First-principles data

H-covered Ge(001)-2×1, with its top layer of Si, band of the bend of H bonded to two Si (mixed with the bend of SiH bonded to two Ge; the higher in wavenumber of 2 such; one mode per cell) at the reacting site after the step H* + H* → H2(g) (with both atoms from the first of two neighbouring top atoms that aren't dimerised (SiH-H and SiH-H); each site atom also has an outer H), cell covering 2.6 square nanometres / r2SCAN+rVV10 (remark: not checked against measurements; the product may have lower forms) / integrated IR absorption intensity per cell, polarised along the surface normal: 1.8 km/mol
normal-density SiO2 continuous random network generated by bond switching, reaction Si-O + HCl → Si-Cl + H-O of one molecule with one Si-O bond, one 1.61 Å bond taken as typical, in a 146° Si–O–Si linkage with 4 O on the attacked Si and 2 Si on the leaving-group O, reactant state with the molecule nearby / r2SCAN+rVV10 (remark: the glass is a bond-switching model) / net atomic charge on the attacked Si (Bader): 3.27 e / net Bader charge on the departing O: -1.63 e / Bader charge on the Cl atom of the molecule: -0.27 e / QTAIM charge of the transferred H atom: 0.29 e
amorphous indium gallium zinc oxide with an atomic ratio of In:Ga:Zn = 3:1:2, O atom (bonded to 2 In and 1 Zn; 3.12 Å from the defect) at an O vacancy holding two H (charge +2; as one H on metal and a hydroxyl; the missing O was bonded to 4 In; nearest metals In at 2.1 Å, In at 2.3 Å, In at 2.3 Å, In at 2.6 Å and Ga at 3.5 Å) / DFT (r2SCAN) (remark: not checked against measurements; a learned potential made the glass; without the cell's charged background, about 0.2 eV higher per unit of positive charge; with the core hole its sign may differ) / ΔE_B(O 1s, initial state) with respect to the pristine-film O average: -0.11 eV / change in the atom's initial-state O 1s binding energy on introducing the defect: 0.10 eV
N replacing O near the interface between an Al2O3 overlayer and Al0.25Ga0.75N(0001), interface 2 between Al0.25Ga0.75N (N face, (000-1)) and amorphous Al2O3, 4.5 Å into the Al2O3, 3 Al nearest neighbours / HISS (remark: one site in one model; the same calculation in HSE06 missed its lab check) / effective correlation energy U for defect charge q = 0: 0.65 eV
molybdenum (Mo) (#229), ordered alloy formed by replacing 1 out of every 16 Mo atoms with Li, neutral Mo15Li supercell, space group Pm-3m, uniaxial tension along [100], transverse stresses relaxed / DFT (r2SCAN) / bond length d of the most stretched Mo–Mo pair at a tensile strain of 12.5%: 3.595 Å / bond length d of the most stretched Mo–Mo pair at a tensile strain of 13.9%: 3.648 Å / bond length d of the most stretched Mo–Mo pair at a tensile strain of 15%: 3.690 Å / bond length d of the most stretched Mo–Mo pair at a tensile strain of 16.2%: 3.737 Å / bond length d of the most stretched Mo–Mo pair at a tensile strain of 17.5%: 3.780 Å
non-crystalline In-Ga oxide of metal composition In:Ga = 2:1, In atom (bonded to 6 O at 2.08 to 2.44 Å) (the higher in coupling of 2 such), non-defective cell, melt-quench realization 6 / r2SCAN with semicore states (remark: such values missed their lab check, which had only other elements; a learned potential made the glass; the sign means little, as η is near 1) / ¹¹⁵In quadrupolar coupling constant C_Q: 309 MHz
amorphous indium gallium zinc oxide with an atomic ratio of In:Ga:Zn = 3:2:1, O atom (bonded to 3 In and 1 Ga; 2.95 Å from the defect) at an O vacancy holding two H (charge 0; as two H on metals; the missing O was bonded to 3 In and 1 Ga; nearest metals In at 2.1 Å, Ga at 2.2 Å, In at 2.4 Å, In at 2.4 Å and Ga at 3.7 Å) / LAK on r2SCAN geometries (remark: such values missed their lab check; a learned potential made the glass) / ¹⁷O quadrupole coupling constant (C_Q): 4.61 MHz
OH-terminated amorphous InGaZnO4 (6.9 OH nm⁻²), surface Ga atom (bonded to 3 O, and to N of the adsorbate; 1.2 Å below the adsorbate-free surface's top heavy atom) beside the adsorbed product of the step O-Ti(NMe2)3* + H2O → O-Ti(NMe2)2(OH)* + HNMe2 (earlier: Ti(NMe2)4 binds at O-H and loses NMe2 as HNMe2), coverage 0.86 × 10¹⁴ cm⁻² / r2SCAN on r2SCAN+rVV10 geometries (remark: one small patch, and a learned potential made the glass; the surface is metastable, as it has a lower form; the product may have lower forms) / Q_Bader of Ga (ground state): 1.83 e / Bader charge on core-ionised Ga, counting the hole's positive charge: 2.20 e
asymmetric-dimer Si0.5Ge0.5(100)-p(2×2) dosed from the pristine state to 13.1 adsorbed Br per nm², removal of one surface atom as GeBr2(g), simulation cell with a 1.23 nm² cross-section parallel to the surface / r2SCAN+rVV10 (remark: not checked against measurements; a rebuilt layer, which a real surface needn't reach; an upper bound; one random arrangement of the alloy) / energy cost of removal at the easiest site found, with any ligands abstracted from the surface: 1.17 eV
nickel disilicide (NiSi2) (#225), Ti atom occupying a Ni lattice site (TiNi), rich limits from the elemental reference phases or the onset of spontaneous vacancy formation, neglecting secondary compound phases / RPBE on r2SCAN geometries (remark: not checked against measurements) / Ti impurity formation energy in the Ni-rich limit, referenced to bulk Ti: 1.78 eV / Ti impurity formation energy in the Si-rich limit, referenced to bulk Ti: 0.84 eV
titanium disilicide (TiSi2) (#63), isolated [001] wire in vacuum, 0.78 nm in diameter,, 12 atoms per unit cell, composition Ti4Si8 / DFT (r2SCAN) (remark: magnetic here, unlike the bulk, perhaps spuriously) / maximum magnetic moment per atomic site: 0.95 μ_B / minimum local magnetic moment (negative if antiparallel to the largest): -0.12 μ_B / sum of local magnetic moments per 12-atom cell: 1.43 μ_B
1T-hafnium disulfide, Bi atom occupying a S lattice site (BiS) / hybrid DFT (HSE06) (remark: not converged with the cell's size; spin-orbit coupling matters here, and is left out; a charge may not be stable; an unsure finite-size correction; not checked against measurements) / charge-state transition level (5+/4+) referenced to the VBM: 0.27 eV / charge-state transition level (5+/4+) under the CBM: 1.60 eV